DFT results

Formula & Space group & Theory & V/N [Å³ per atom] \\
\hline
CsTe$_{2}$Se & P-1, no. 2 & r2SCAN+rVV10 & 40.3 \\
Ti5RhIr6 & Immm & r²SCAN & 14.7 \\
YAg$_{2}$Zn$_{10}$ & Fmmm, no. 69 & r²SCAN & 15.9 \\
La$_{12}$Ru$_{2}$Pt$_{5}$ & C2/m, no. 12 & r²SCAN & 30.9 \\
Ba$_{2}$SrZn$_{2}$P$_{4}$ & C2/m, no. 12 & r2SCAN+rVV10 & 24.4 \\
K$_{2}$GeI$_{2}$Cl$_{2}$ & I4/mmm, no. 139 & r2SCAN+rVV10 & 33.6 \\
CsGdSeS & P6$_{3}$mc, no. 186 & r2SCAN+rVV10 & 30.8 \\
LaCuPF & P4/nmm, no. 129 & r²SCAN & 16.5 \\
Ni$_{6}$PdCu$_{5}$ & Immm, no. 71 & r²SCAN & 11.2 \\
CrNpOSe$_{2}$ & C2/m, no. 12 & r²SCAN & 18.4 \\
Y$_{2}$Ni$_{3}$PtAs$_{4}$ & P-4m2, no. 115 & r²SCAN & 16.6 \\
Y$_{2}$Br$_{3}$ & C2/m, no. 12 & r2SCAN+rVV10 & 29.5 \\